tungsten(110) bonded to hafnium oxide (210) (polar orthorhombic hafnia type) by r²SCAN+rVV10 (remark: this method failed a lab check: a work of adhesion's change between two substrates) => work of separation W_sep 1.78 J/m2, interfacial work of adhesion (bounded above by 2γ of the metal) 1.78 J/m2, wetting angle θ 123 degrees
Al3Sc(111) on YSi(010) (CrB structure) by r²SCAN+rVV10 => work of separation W_sep 1.85 J/m2, interfacial work of adhesion (bounded above by 2γ of the metal) 1.85 J/m2, wetting angle θ 76 degrees, film–substrate separation 2.60 angstrom
palladium diarsenide (110)/lanthanum lutetium oxide (001) by r²SCAN+rVV10 (remark: this method failed a lab check: work of separation) => work of separation W_sep 1.21 J/m2
Pn-3m Cu2O(110) on R-3m RbPrSe2(10-14) by r²SCAN+rVV10 => work of separation W_sep 1.22 J/m2, shortest interatomic distance across the interface 2.20 angstrom, interface dipole 0.54 eV
C2/m ZnV2O6(201) on Ibam SiS2(100) by r²SCAN+rVV10 => work of separation W_sep 0.24 J/m2, shortest interatomic distance across the interface 1.73 angstrom, interface dipole 0.32 eV
Pnma YAlO3(001) on F-43m GaP(110) by r²SCAN+rVV10 => work of separation W_sep 1.67 J/m2, shortest interatomic distance across the interface 1.97 angstrom, interface dipole -1.83 eV
zinc(0001) bonded to scheelite-structured calcium tungstate (001) by r²SCAN+rVV10 (remark: this method failed a lab check: a work of adhesion's change between two substrates) => work of separation W_sep 0.37 J/m2, interfacial work of adhesion (bounded above by 2γ of the metal) 0.37 J/m2, wetting angle θ 111 degrees
Fm-3m GdSb(100) on Fm-3m Ca(100) by r²SCAN+rVV10 => work of separation W_sep 1.09 J/m2, shortest interatomic distance across the interface 3.03 angstrom, work function of GdSb minus that of Ca 1.26 eV
titanium monoboride (101)/YGa2(10-11) by r²SCAN+rVV10 => work of separation W_sep 3.02 J/m2, shortest interatomic distance across the interface 2.19 angstrom, work function of TiB minus that of YGa2 -0.06 eV
Si3Ge(112) [diamond structure (110)]/AlGaAs2(100) [zincblende (110)], lattice match 2 by r²SCAN+rVV10 => ideal work of separation 2.37 J/m2, shortest interatomic distance across the interface 2.40 angstrom, interface dipole 0.41 eV
cubic gallium nitride (100)/lead polonide (100) by r²SCAN+rVV10 => work of separation W_sep 1.87 J/m2, shortest interatomic distance across the interface 2.39 angstrom, interface dipole -0.57 eV
molybdenum phosphide (10-11)/YGa2(10-11) by r²SCAN+rVV10 => work of separation W_sep 2.68 J/m2, shortest interatomic distance across the interface 2.54 angstrom, work function of MoP minus that of YGa2 0.51 eV
sodium pentasulfide (011)/Si3Ge(110) [diamond structure (100)] by r²SCAN+rVV10 => work of separation W_sep 1.45 J/m2, shortest interatomic distance across the interface 2.04 angstrom, interface dipole -0.76 eV
ruthenium aluminide (100)/SrNb4O6(001) by r²SCAN+rVV10 => work of separation W_sep 3.51 J/m2, shortest interatomic distance across the interface 2.15 angstrom, work function of RuAl minus that of SrNb4O6 1.60 eV
gadolinium tantalate (001)/Gd3NbO7(010) by r²SCAN+rVV10 => work of separation W_sep 1.50 J/m2, shortest interatomic distance across the interface 2.12 angstrom, interface dipole 0.58 eV
ditantalum silicide (101)/neodymium monoselenide (100) by r²SCAN+rVV10 => work of separation W_sep 1.83 J/m2, shortest interatomic distance across the interface 2.70 angstrom, work function of Ta2Si minus that of NdSe 1.59 eV
lead(111) bonded to matlockite-structured lanthanum oxybromide (001) by r²SCAN+rVV10 (remark: this method failed a lab check: a work of adhesion's change between two substrates) => work of separation W_sep 0.25 J/m2, interfacial work of adhesion (bounded above by 2γ of the metal) 0.25 J/m2, wetting angle θ 118 degrees
Hf2N2S(0001)/potassium hexachloropalladate(IV) (111) by r²SCAN+rVV10 => work of separation W_sep 0.43 J/m2, shortest interatomic distance across the interface 2.93 angstrom, interface dipole 0.18 eV
platinum(II) sulfide (101)/hafnium trisulfide (001) by r²SCAN+rVV10 => work of separation W_sep 0.34 J/m2, shortest interatomic distance across the interface 2.54 angstrom, interface dipole 0.87 eV
Pnma Ni3B(011) on I4/mcm Ba3SiO5(112) by r²SCAN+rVV10 (remark: this method failed a lab check: work of separation) => work of separation W_sep 0.93 J/m2
I4/mmm MoSi2(110) on Pm-3m KMgH3(110) by r²SCAN+rVV10 (remark: this method failed a lab check: work of separation) => work of separation W_sep 1.56 J/m2
silicon disulfide (100)/yttrium orthosilicate (11-1) by r²SCAN+rVV10 => work of separation W_sep 0.42 J/m2, shortest interatomic distance across the interface 1.63 angstrom, interface dipole 1.03 eV
P3121 Se(10-10) on P-3m1 La2O3(0001) by r²SCAN+rVV10 => work of separation W_sep 0.38 J/m2, shortest interatomic distance across the interface 2.72 angstrom, interface dipole 0.09 eV
niobium(110) bonded to Fe2P-structured palladium silicide (11−21) by r²SCAN+rVV10 (remark: this method failed its lab check) => work of separation W_sep 3.85 J/m2, interfacial work of adhesion (bounded above by 2γ of the metal) 3.85 J/m2, wetting angle θ 56 degrees
hexagonal lanthanum(0001)/Cu3Sn(100) by r²SCAN+rVV10 => work of separation W_sep 2.28 J/m2, shortest interatomic distance across the interface 2.89 angstrom, work function of La minus that of Cu3Sn -1.37 eV
Pnma Co2Si(101) on Cmcm YSi(111) by r²SCAN+rVV10 => work of separation W_sep 3.40 J/m2, shortest interatomic distance across the interface 2.13 angstrom, work function of Co2Si minus that of YSi 1.34 eV
K3OI(100)/zinc thiogallate (100) by r²SCAN+rVV10 => work of separation W_sep 0.89 J/m2, shortest interatomic distance across the interface 1.62 angstrom, interface dipole -2.72 eV
CuAu3(100)/zinc-blende boron nitride (100) by r²SCAN+rVV10 (remark: this method failed a lab check: work of separation) => work of separation W_sep 1.97 J/m2
Fd-3m LaPt2(100) on P4/mmm Ba2Nb5O9(001) by r²SCAN+rVV10 => work of separation W_sep 1.83 J/m2, shortest interatomic distance across the interface 2.42 angstrom, work function of LaPt2 minus that of Ba2Nb5O9 -0.70 eV
sodium yttrium sulfide (0001)/indium monosulfide (010) by r²SCAN+rVV10 => work of separation W_sep 0.30 J/m2, shortest interatomic distance across the interface 2.88 angstrom, interface dipole -1.71 eV
Ba3P2O8(0001)/lanthanum ferrite (110) by r²SCAN+rVV10 => work of separation W_sep 1.04 J/m2, shortest interatomic distance across the interface 2.49 angstrom, interface dipole -1.24 eV
potassium(110)/iridium monosilicide (011) by r²SCAN+rVV10 => work of separation W_sep 1.30 J/m2, shortest interatomic distance across the interface 3.28 angstrom, work function of K minus that of IrSi -2.47 eV